We ran DD-PBE0 on HSE06 geometries on the Ge_La–Ge_La center in A-La2O3 (charge +1, spin 1/2, about C1 symmetry, nucleus: Ge with 3 O at 1.80 to 1.87 Å, part of the defect and with the most spin) (remark: this charge is never the stable one; the isotropic part lacks core polarization) and found that its isotropic ⁷³Ge hyperfine coupling a is -613 MHz and its axial ⁷³Ge hyperfine coupling b (A∥ = a + 2b) is -19.1 MHz.